Calculated properties

CoAgCu [P21/m] by EAM (force field) => softest optical mode frequency at q = 0 (negative if unstable) 69.74 cm-1
triclinic GeO12Si2Sn3 [P1] by GGA-PBE => energy of mixing ΔE_mix (reference states: SnSiO4 and SnGeO4, both in space group P2) 2.918 meV atom⁻¹
rutile-type CrO2 by WC => magnetization M 0.67 μ_B/atom; vs measured: saturation moment per atom = 0.67 μB (rutile, 0 K)
orthorhombic N4ScTi3 [Cmmm] by RPBE (remark: doubtful: it includes the strain energy of another functional's geometry) => ΔH_f -1.83 eV/atom